Simulation summary

Compound; Symmetry; System; Theory; Remark; Result
aqueous cleavage of the Si-B bond of SiH2(OH)-BH3⁻ (a cluster model of boron-doped silicon) by F⁻ with NH4⁺; -; 3 further explicit waters, etchant at 1 mol/L, its parts already together, direct path with no adduct; ωB97M-V/SMD//B3LYP-D4; this method missed its lab check; "ΔG‡ component at 25 °C from the electronic energy in vacuum -57.4 kJ/mol; implicit solvation term in ΔG‡ (25 °C) 132.0 kJ/mol; ZPE part of the Gibbs barrier (25 °C) -1.2 kJ/mol; thermal contribution to the activation enthalpy (excluding zero-point energy) at 25 °C -2.6 kJ/mol; entropy term (-TΔS) of the free energy barrier at 25 °C 54.9 kJ/mol"
amorphous In-Zn oxide (In:Zn = 5:1); -; "O atom (bonded to 3 In; 2.31 Å from the defect) at an O vacancy (charge +2; the missing O was bonded to 3 In; nearest metals In at 2.3 Å, In at 2.4 Å, In at 2.4 Å, In at 3.2 Å and In at 3.5 Å)"; r²SCAN; "not checked against measurements; a learned potential made the glass; without the cell's charged background, about 0.2 eV higher per unit of positive charge; with the core hole its sign may differ"; "initial-state ΔBE(O 1s) vs. the O mean in the defect-free film 0.20 eV; initial-state O 1s core-level binding energy shift relative to the same atom in the defect-free structure 0.44 eV"
isolated Zr atom on substrate-free 1T-PtS2 single layer with a cross-layer S vacancy pair on nearest-neighbour top and bottom sites; -; where it lands, in a periodic sheet of 46 atoms; HSE06+rVV10 on r2SCAN+rVV10 geometries; -; "HOMO level, with the atom-side vacuum level as zero -5.96 eV; E_LUMO vs. vacuum level on the side with the atom -4.24 eV"
gas-phase dissociative ionization e⁻ + La(iPr-fmd)3 → La(iPr-fmd)2⁺ + iPr-fmd + 2 e⁻; -; iPr-fmd: N,N'-diisopropylformamidinato; r2SCAN-D4//ωB97X-D3(BJ); not checked against measurements; thermochemical onset at 0 K 8.73 eV
water-induced Zr–O bond scission in aqueous Zr(OH)F2-OZr(OH)3 (a molecular model of ZrO2); -; 3 further explicit waters, in pure water, hydrolysis; ωB97M-V/C-PCM//B3LYP-D4; "this method missed its lab check; the change with temperature is unreliable; the metal has fewer neighbors than in many solids, so may react far more easily than its film; the metal may hold too few waters; ωB97M-V's barriers on metals are below measured ones; forms with a further bridge, which can be much lower, were left out"; "log10 of the pseudo-first-order Eyring rate constant per bond in s⁻¹ at 80 °C in pure water 3.8; log10 of the pseudo-first-order Eyring rate constant per bond in s⁻¹ at 160 °C in pure water 5.3"
a single Ag adatom at an A step (with a square microfacet) of Zn(0001); -; -; transition-state theory on RPBE with r2SCAN+rVV10's prefactor; "the same calculation in r2SCAN+rVV10 missed its lab check on barriers; only a scale, as the barrier is under 3 kT"; "interlayer mass-transport rate per path, hopping mechanism, downward, at 25 °C 1.4e+12 s⁻¹; interlayer mass-transport rate per path, hopping mechanism, downward, at 100 °C 1.4e+12 s⁻¹; interlayer mass-transport rate per path, hopping mechanism, downward, at 250 °C 1.4e+12 s⁻¹; interlayer mass-transport rate per path, hopping mechanism, downward, at 400 °C 1.4e+12 s⁻¹"
(CH3)2NNH2* → CH3N(CH2)NH2* + H* on Ir(111) precovered with 1.9 hfac nm⁻²; -; 1.61 nm² cell, hfac: hexafluoroacetylacetonate; rev-vdW-DF2; this method missed its lab check on clean surfaces' barriers; reaction barrier measured from the adsorbed reactant 0.81 eV
ordinary-density a-SiO2 constructed with a bond-switching algorithm; -; reaction Si-O + HBr → Si-Br + H-O of one molecule with one Si-O bond, at one 1.6 Å bond picked as typical, with the attacked Si bonded to 4 O, and the leaving O to 2 Si at an angle of 147° to the bond; PBE0-D3(BJ) on r2SCAN+rVV10 geometries; "the same calculation in r2SCAN+rVV10 missed its lab check on reaction energies; the glass is a bond-switching model; the attacked bond doesn't fully break"; net reaction energy E_rxn (reference: molecule in vacuum and empty glass matrix, negative values favorable) 1.46 eV
Si vacancy near the SiO2 interface on both polar faces of 4H-SiC (model 3); -; 0.6 Å into the 4H-SiC from interface 1, the Si face, (0001), of 4H-SiC against SiO2, at a site bonded to 3 C + 1 O, Fermi level at the VBM of 4H-SiC, against Si; HISS; "one site in one model; the defect moves or rebonds away from this site; includes a wider rearrangement of the stack; not checked against measurements"; formation energy (q = 0) 7.52 eV
amorphous InGaZnO4; -; reaction Ga-O + H2O → Ga-OH + H-O of one molecule with one Ga-O bond, at one 1.84 Å bond picked as typical, with the attacked Ga bonded to 4 O, and the leaving O to 2 Ga and 1 Zn at angles of 115° and 122° to the bond; transition-state theory on r2SCAN+rVV10; "not checked against measurements; a learned potential made the glass; other bonds change too; may be several orders of magnitude too high; the search is unsure in glasses with a metal; includes the molecule's move from another atom, where it may react more easily; the attacked bond doesn't fully break; a higher saddle may lie on the way; no tunnelling or back reaction"; log10(k/s⁻¹) at 25 °C, with the molecule already next to the bond -5.2
wurtzite AlN; P6_3mc; Si–vacancy complex (Si_Al–V_N), net spin 0 μB at charge +2 and 1 μB at charge +1; DD-r2SCAN; "the pair isn't bound at some charges; such values missed their lab check"; "emission FWHM at 0 K for electron capture in charge state +2 0.54 eV; PL band width W(0 K) for hole capture by the +1 state 0.52 eV"
otherwise H-covered Si(110); -; band of the Si-Cl stretch of Cl bonded to Si (2 modes per cell) at the reacting site after the step SiH2Cl2(g) → SiH2Cl* + Cl* (at two bonded surface atoms (bare Si and bare Ge)), 1.3 nm² cell; rev-vdW-DF2; the product may have lower forms; average interatomic distance in the bonds that stretch 2.090 angstrom
amorphous In-Zn oxide (In:Zn = 2:1); -; O atom (bonded to 3 In and 1 Zn at 2.11 to 2.47 Å), defect-free, quenched sample 8; r²SCAN; "such values missed their lab check; a learned potential made the glass"; "¹⁷O quadrupole coupling C_Q (eQV_zz/h) 2.57 MHz; η (EFG) 0.31"
extra Ag atom in ordinary-density amorphous SiO2 built by bond switching; -; charge 0, mean over cells' lowest sites; r²SCAN; "not checked against measurements; the glass is a bond-switching model"; "insertion energy relative to bulk Ag 2.63 eV; solution energy referenced to the isolated Ag atom -0.24 eV"
rutile TiO2; P42/mnm; Co on Ti's site, charge +2, spin 3/2, about Cs symmetry, nucleus: O with 3 Ti at 1.94 to 1.97 Å, 3.31 Å from the atom with the most spin, mean of 2 alike; HSE; a lower, rearranged state exists; local p-channel spin population (PAW-sphere projection) 0.017 electrons
F-covered monoclinic HfO2(-111), 18.3 F atoms/nm²; -; "ligand transfer F* + Al(CH3)3 → CH3* + AlF(CH3)2, which hands CH3 to a top Hf atom (originally bonded to 5 F and 3 O; already with 1 CH3 in place of as many F), 1.31 nm² cell"; ωB97M-V//r2SCAN+rVV10; "not checked against measurements; a surface atom is also pulled from its site; the starting surface has a lower form; the surface is metastable, as it has a lower form"; energy change from the separated reactants to the products as adsorbed, desorption not included -1.44 eV
the reaction PtF6* + B* → PtF5* + BF* on Pt(111); -; -; RPBE//rev-vdW-DF2; this method puts whole depositions too far uphill; reaction energy E_rxn, non-interacting separate adsorbates -2.82 eV
H loss from SiH2Cl2* to give SiHCl2* and H* on the Si-terminated (110) facet of Mo3Si already carrying 17.0 O adatoms per nm²; -; 1.35 nm² cell; RPBE//rev-vdW-DF2; "the layer has a lower arrangement that the search missed; the barrier may be too high, as the path starts above the reactants' lowest state; the surface itself rearranges; counts from the reactant's rearranged layer; the top may be too high, as its layer is in a higher form than the reactant's; the search may have missed a lower arrangement of the layer; may include a further rebuilding of the surface; it binds differently on the clean surface"; transition-state destabilisation relative to the clean surface, both energies referenced to the gas (positive = less stable) 8.06 eV
W; Im-3m; kink in the [1-11]-directed step bounding the (110) terrace, unreconstructed, from the vicinal (13 11 -4) surface with kinks 9.1 Å apart and terraces 9.3 Å wide, for the W atom with 7 neighbours within 3.28 Å; GGA-PBEsol; -; "atomic shift from the bulk-truncated position perpendicular to the vicinal plane (positive toward the vacuum) -0.25 angstrom; mean signed deviation of bond lengths from their bulk values -4.2 %; centre of the occupied d band (εd − EF) -2.17 eV"
amorphous In-Zn oxide (In:Zn = 1:2); -; "In atom (neighbours O at 2.05, 2.05, 2.14, 2.19 and 2.35 Å; nearest metal Zn at 2.84 Å; 4.97 Å from the defect) at an O vacancy with one H 3.9 Å away (charge 0; as H on metal; the missing O was bonded to 1 In and 3 Zn; the metals nearest to the vacant site are In at 1.9 Å, Zn at 1.9 Å, In at 2.4 Å, In at 2.6 Å and Zn at 3.2 Å)"; r²SCAN; "a learned potential made the glass; it may ionize in a larger cell; this form is never the stable one in HSE06"; "site-projected s spin magnetisation (PAW sphere) 0.001 electrons; l = 1 projected spin population in the atom's PAW augmentation sphere 0.001 electrons; d spin density integrated over the atom's PAW sphere 0.000 electrons"
aqueous cleavage of the Si-Ge bond of Si(OH)-Ge at a corner of a ten-atom cage cut from silicon and capped with H, as on a (111) face, with Si elsewhere (a cluster model of SiGe) by HF2⁻; -; 3 further explicit waters, etchant at 1 mol/L, associative path; LC-ωPBE-D3(BJ)/SMD//B3LYP-D4; "this method missed its lab check; rough, as its top isn't a saddle; ωB97M-V's barriers for Ge and SiGe are far above those from measured etch rates"; "maximum Gibbs energy rise from the reactants or any minimum to a later transition state at 25 °C 85.5 kJ/mol; log10 of the Eyring rate constant per bond (s⁻¹) at 25 °C and 1 M etchant -2.2"
MoSi2; I4/mmm; interstitial Si (Si_i), in an open site, not as a dumbbell, lowest such form found; RPBE + dilute-defect thermodynamics with r2SCAN vibrations; "not checked against measurements; may not be converged with the cell's size"; "log10 ceq (per lattice site) at 400 °C, stoichiometric composition -34.0; log10 of the equilibrium defect site fraction (per lattice site) at 400 °C, 0.2 at.% Mo excess -43.7; log10 of the equilibrium defect site fraction (per lattice site) at 400 °C, 0.2 at.% Si excess -27.6"
2H-MoS2; P63/mmc; O on S's site next to Ti on Mo's site, 2H polytype, at the measured lattice, charge -2, Cs symmetry, local vibrational mode: the 2nd highest of 3; HSE; may lie within the host's longitudinal optical band; harmonic vibrational frequency 503 cm-1
Co(acac)2 adsorbed on Si-terminated CoSi2(111) precovered with 6.1 Co per nm²; -; 1.49 nm² cell, acac: acetylacetonate; RPBE//rev-vdW-DF2; the same calculation in rev-vdW-DF2 missed its lab check on clean surfaces; "E_ads (negative if bound) -0.34 eV; E_ads − E_ads(clean surface), positive if weaker -1.02 eV"
first saddle point along the Si–Ge bond-breaking path for Si(OH)3-Ge(SiH3)3 (SiGe cluster model) + H2O in the aqueous phase; -; "3 further explicit waters, in pure water, associative path; at this point: Si-O forms"; B3LYP-D4/C-PCM; -; "Si–Ge(leaving group) distance 2.387 angstrom; modulus of the imaginary frequency ωi 121 cm-1; Si···O distance for the bond being formed 2.308 angstrom; attack angle relative to the bond to the leaving group 83 deg"
Ru2Al3; I4/mmm; free-standing 0.75 nm diameter [100] nanowire, 10 atoms per repeat, as Al6Ru4, 300 K, current along the wire; r²SCAN; "not checked against measurements; magnetic here, unlike the bulk, perhaps spuriously; functionals differ widely on its moments; another spin state competes"; "conductance in the ballistic limit 4.36 G₀; ballistic Landauer conductance per cross-sectional area G/A 0.769 ×10¹⁵ S/m²; Sharvin conductance per unit area relative to the bulk value 1.58; conductivity ratio σ/σ_bulk assuming equal, constant relaxation times 1.03; ratio of majority-spin to total ballistic conductance 48 %"
Ru at the Ir(111)/TaN(0001) coincidence interface with N-terminated WC-type TaN; -; one solute atom per 1.02 nm², matched at 16:13 surface cells, rotated by 13.9°, TaN strained by 2.7% and 2.7%; RPBE; "not checked against measurements; an idealized interface, with no sites tried inside the TaN"; E_seg,min (from a bulk Ir substitutional site, negative if bound) -0.08 eV
the reactant complex of the gas-phase abstraction Mo(PhEt)2 + CH3 → Mo(cyclo[C(CHCH3)CHCHCHCHCH])(PhEt) + CH4; -; "doublet; PhEt: ethylbenzene"; ωB97X-D3(BJ); -; "C–H separation for the bond that undergoes scission in the reaction 1.10 angstrom; Mayer bond order (MBO) of the C–H bond cleaved during the reaction 0.94; C-H bond distance (bond that forms during the reaction) 4.79 angstrom; Mayer bond order (MBO) of the C–H bond created during the reaction 0.00"
alpha-GeSe; Pnma; interstitial Cr; HSE; "a lower state may be missing; a further charge may be stable; this method missed its lab check"; lowest stable charge state -1 e
GeSe2 (amorphous); -; one He atom, at one cell's lowest site, centred 3.28 Å from the nearest atom of the undisturbed glass, closest contact He to Se 3.29 Å; r2SCAN+rVV10; "not checked against measurements; a learned potential made the glass"; "incorporation energy E_inc (free-gas reference, negative means bound) -0.02 eV; zero-point energy correction to the solution energy 0.02 eV"
Sn diffusion along the coincidence interface of Cu(111) with Ta-terminated trigonal Ta2N(0001); -; matched at 13:9 surface cells, rotated by 13.9°, Ta2N strained by -1.2% and -1.2%; r²SCAN; "this method missed its lab check; an idealized interface"; "Sn_Cu–V_Cu pair migration barrier along [-101] 1.35 eV; Sn_Cu–V_Cu pair migration barrier along [1-21] 1.35 eV"
amorphous InZnO_x (In/Zn = 1/1); -; "Zn atom (bonded to 4 O; 3.70 Å from the defect) at interstitial H (charge +1; as a hydroxyl; nearest metals Zn at 2.3 Å, Zn at 2.3 Å, Zn at 2.6 Å, In at 2.6 Å and In at 2.8 Å)"; r²SCAN; "not checked against measurements; a learned potential made the glass; without the cell's charged background, about 0.2 eV higher per unit of positive charge; with the core hole its sign may differ"; "initial-state ΔBE(Zn 1s) vs. the Zn mean in the defect-free film 0.27 eV; initial-state Zn 1s core-level binding energy shift relative to the same atom in the defect-free structure 0.18 eV"